First-principles data

Task: estimate the RPBE ΔSCF on r²SCAN+rVV10 geometries result for a surface Ta atom (bonded to 3 N, and to N and Si of the adsorbate; 0.1 Å above the adsorbate-free surface's top heavy atom) beside reacted SiMe2(NMe2)2 (split into C4H12NSi (on Ta) and C2H6N (on Ta)) on bare θ-TaN(0001), ending in Ta (areal coverage of 1.12 per square nanometer) (remark: its lab check passed, but had no case like this; the surface is metastable, as it has a lower form; other products may be lower).
Answer: binding energy offset of the tantalum 4f7/2 photoemission peak from the substrate's own peak -0.60 eV